near-interface N_O defect in a-Al$_{2}$O$_{3}$/In$_{2}$O$_{3}$(001) (bixbyite), 7.2 Å past interface 1 into the bixbyite In$_{2}$O$_{3}$ by r2SCAN (remark: one site in one model; shallow levels aren't counted; the defect moves or rebonds away from this site; a more oxidized form may be more stable) → ground-state defect charge q for ε$_{F}$ at the valence-band maximum of In$_{2}$O$_{3}$ (bixbyite) 5 e